Calculated properties

With PBE+D3(BJ), we obtain for orthorhombic B$_6$N$_5$As (space group Amm2) an atomic volume of 10.0 Å³/atom.

Calculations on monoclinic HfZrSi$_2$O$_8$ (space group P2) with SevenNet-l3i5 (machine-learned potential) yield an atomic volume of 11.6 Å³/atom.

Calculations on Mn3Co3GaPb (space group P4mm) with GGA-PBEsol yield an atomic volume of 13.0 Å³/atom.

Calculations on Sn2Pd3Ge (space group R-3m) with SevenNet-0 (machine-learned potential) yield an atomic volume of 18.7 Å³/atom.

With PET-OMat-S (machine-learned potential), we obtain for orthorhombic Li$_6$CoMnN$_4$ (space group I222) (-1.5% biaxial strain in the (001) plane) an atomic volume of 8.8 Å³/atom.

Calculations on rhombohedral Ge$_2$SeTe (space group R-3m) with GGA-PBE yield an atomic volume of 25.1 Å³/atom.

Calculations on HfMoN2 (space group P-3m1) (-3% biaxial strain in the (0001) plane) with PET-OMat-S (machine-learned potential) yield an atomic volume of 10.6 Å³/atom.

Calculations on orthorhombic CaNiZn (space group Imma) (at 3 GPa) with PET-OMat-S (machine-learned potential) yield an atomic volume of 16.9 Å³/atom.